GLLB-SC gives tetragonal ordered Hf0.75Zr0.25O2 in P4/mmm (remark: doubtful) a directionally averaged hole effective mass (harmonic mean) of 0.846 mₑ.
PBE gives HfO2 in P42/nmc (remark: doubtful) an average nearest-neighbor distance of 2.064 Å and a minimum distance from Hf to any other atom of 2.064 Å.
GFN1-xTB (tight binding) gives orthorhombic AlB3N4 in Imm2 (P = 4 GPa) an electron band mass of 0.67 mₑ.
GW (G0W0 from PBE) predicts that tetragonal ordered TlCl0.8I0.2 in P4/mmm has a theoretical band-gap energy of 3.44 eV.
PBE predicts that orthorhombic O6Pb2SnZr in Amm2 has an electron band mass of 0.33 mₑ.
r2SCAN predicts that tetragonal Se3Te in P4/mmm (+1.6% [001] uniaxial strain) has a lowest q = 0 optical phonon frequency ν_opt (minus sign if imaginary) of 62.22 cm^-1.
r2SCAN gives rhombohedral ordered HgS0.6Se0.4 in R3m (remark: doubtful: it includes the strain energy of another functional's geometry) a formation energy per atom of -0.23 eV per atom.
PET-OMAD-S (machine-learned potential) predicts that monoclinic CGeSe4 in Cc (+2.25% shear deformation between [100] and [010]) has a strain energy of 0.582 meV atom⁻¹ and a shear stress of 0.340 GPa.
r2SCAN gives Al5PAs4 in Cm (remark: doubtful) an electron band mass of 0.32 mₑ.
LDA predicts that Sr2CP2Cl2 in C2/m (-3% biaxial strain in the (001) plane) has a theoretical band-gap energy of 1.13 eV.
PBEsol predicts that trigonal AsF5Mg4 in P31m (remark: doubtful: the cell's symmetry or starting geometry may have kept it from a lower structure) has a directionally averaged hole effective mass (harmonic mean) of 1.318 mₑ.
PBE predicts that trigonal ordered Ta0.5Nb0.5N in P321 has a volume per atom of 11.7 Å3/atom.